Simulation summary

At the r²SCAN level, Ta2V4O13 (space group No. 12) shows a theoretical min. direct gap of 0.53 eV.
According to r²SCAN, the (110) surface plane of MgCoCrO4 (space group No. 91) has a cation-site H2O adsorption energy of -0.90 eV, a cation-site CO adsorption energy of -1.09 eV and a ΔΔE_ads(CO − H2O) at a metal/metalloid ion site of -0.19 eV.
According to r²SCAN+rVV10, Ag19Te2 (space group P-4m2) (remark: with most of the surface rearranged) has an area-weighted mean surface energy from the Wulff construction of 0.41 J m-2, an area fraction of the dominant facet family in the Wulff shape of 72 %, an ECS flatness of 4.86, an elongation of the Wulff shape of 1, a Wulff shape sphericity Ψ of 0.62 and an E_f of a 5 nm nanoparticle of 0.115 eV per atom.
According to r²SCAN+rVV10, LaCuBi2 (space group No. 129) has a magnetization M of 0.00 μB/atom.